Crystal	Symmetry	Functional	Remark	Energy of mixing from Rb2KScH6 and Cs2KScH6 in the Fm-3m structure [meV/atom]
CsH6KRbSc	No. 216	DFT-PBE	doubtful: the cell and its end members may not have kept one structure	1.017